(110)-oriented CaHf4Zn5 surface (space group P4/mmm), 7.0 Å thick layer; HSEsol; theoretical band gap: 0.0 eV
MgZn3Se2Te2 (space group Cmm2); LDA (VWN); theoretical band gap: 0.9 eV